DFT results

formula & symmetry & case & method & remark & maximum spin magnetic moment on a single atom [Bohr magnetons] & ΔE relative to the Cmmm configuration [meV atom⁻¹] \\
\hline
orthorhombic Mn$_2$IrO$_4$ & Imma, No. 74 & ordered Imma structure with 46% unlike-atom pairs & r2SCAN & not the ground state & 4.332 & 66.02 \\